Computed values

Task: estimate the SevenNet-l3i5 (machine-learned potential) result for CaCdF4 in No. 65.
Answer: VRH shear modulus G 21.79 GPa and Hill Young's modulus E_H 59.25 GPa

Q: What does PET-OMAD-S+D3(BJ) (machine-learned potential) give for Ir2ZnB2 in I4/mmm (-1.2% biaxial strain in the (001) plane) (remark: without LO-TO splitting)?
A: The top zone-centre optical mode is 727 1/cm.

Task: estimate the SevenNet-l3i5 (machine-learned potential) result for Si5C7 in No. 8 ((010) in-plane biaxial strain of +1%, no out-of-plane cell relaxation).
Answer: strain energy 1.732 meV per atom and mean in-plane normal stress in the tension-positive convention 2.507 GPa

Q: What does r²SCAN+D3(BJ)-ATM give for TaNb3P4 in C2 (-3% biaxial strain in the (001) plane)?
A: The strain energy is 44.47 meV per atom and the mean in-plane normal stress in the tension-positive convention is -15.98 GPa.

Experimentally, SiC (3C, F-43m) has a smallest direct gap of 6.0 eV (298 K).
Q: What does GW (G0W0 from PBE) give for silicon carbide (SiC) in No. 156?
A: The calculated minimum direct band gap is 3.811 eV.

Task: estimate the DFT-LDA result for ZnSiN2 in R3m (at 10 GPa).
Answer: orientationally averaged effective hole mass (harmonic average) 0.701 m0

Q: What does PET-MAD-S 1.6 (machine-learned potential) give for HfNbN2 in No. 8?
A: The VRH shear modulus G is 128.8 GPa, the Hill Young's modulus E_H is 325.8 GPa, the Poisson's ratio (Voigt–Reuss–Hill average) is 0.265, the polycrystalline longitudinal elastic wave velocity v_l is 6.043 km/s, the isotropic aggregate V_S is 3.417 km/s and the Debye temperature derived from elastic moduli is 504.6 K.

Task: estimate the PET-OMAD-S (machine-learned potential) result for ordered Pt3Sb0.5As0.5 in No. 107.
Answer: enthalpy of formation -0.11 eV per atom